First-principles data

We ran r2SCAN+rVV10 on KAs2Te [C2/m] and found that its O2 mass uptake (step 1) is 3.4 %.
We ran r2SCAN+rVV10 on Tl4Nb2S11 [C2] and found that its O2 mass uptake (step 1) is 5.9 %.
When RbGa3S5 [I212121] is calculated with DFT (r2SCAN), the O2 mass uptake (step 1) is 22.9 %.
When Bi4GeTe7 [P-3m1] is calculated with r2SCAN+rVV10, the O2 mass uptake (step 1) is 0.6 %.
We ran r2SCAN+rVV10 on Tl2CdSe4 [I-4] and found that its O2 mass uptake (step 1) is 5.7 %.
When CuCoTe4 [P21/c] is calculated with r2SCAN+rVV10, the O2 mass uptake (step 1) is 3.4 %.
We ran DFT (r2SCAN) on Ho2NiPt6 [R-3m] and found that its O2 mass uptake (step 1) is 0.5 %.
When CuNI [Pnnm] is calculated with DFT (r2SCAN), the O2 mass uptake (step 1) is 1.6 %.
When K2GeTeS2 [C2/m] is calculated with r2SCAN+rVV10, the O2 mass uptake (step 1) is 1.4 %.
We ran r2SCAN+rVV10 on PbSnS3 [C2/m] and found that its O2 mass uptake (step 1) is 22.7 %.
When alpha-germanium monosulfide is calculated with r2SCAN+rVV10, the O2 mass uptake (step 1) is 15.3 %.
When hexagonal GST-147 is calculated with r2SCAN+rVV10, the O2 mass uptake (step 1) is 0.7 %.
When Cu2AsP3 [P-1] is calculated with DFT (r2SCAN), the O2 mass uptake (step 1) is 27.1 %.
We ran r2SCAN+rVV10 on Cs2Au2Se3 [C2/c] and found that its O2 mass uptake (step 1) is 1.8 %.
When K4Ra2PbAs4 [P63cm] is calculated with r2SCAN+rVV10, the O2 mass uptake (step 1) is 0.8 %.
We ran r2SCAN+rVV10 on PbTeS3 [Pnma] and found that its O2 mass uptake (step 1) is 14.8 %.
We ran r2SCAN+rVV10 on Li2CuVS4 [P-42m] and found that its O2 mass uptake (step 1) is 4.5 %.
We ran DFT (r2SCAN) on As8P8Te4 [P-1] and found that its O2 mass uptake (step 1) is 23.6 %.
We ran r2SCAN+rVV10 on Rb2AsTe2 [P-1] and found that its O2 mass uptake (step 1) is 3.8 %.
When Rb2Tl2Se5 [C2/c] is calculated with r2SCAN+rVV10, the O2 mass uptake (step 1) is 4.9 %.
We ran r2SCAN+rVV10 on K2SbAs3Te2 [P21/m] and found that its O2 mass uptake (step 1) is 4.7 %.
We ran DFT (r2SCAN) on CdAs2Te2 [C2221] and found that its O2 mass uptake (step 1) is 9.3 %.
We ran DFT (r2SCAN) on Er2NiSb2 [P4/nmm] and found that its O2 mass uptake (step 1) is 5.0 %.
When CsGaSn2S6 [P1] is calculated with r2SCAN+rVV10, the O2 mass uptake (step 1) is 3.4 %.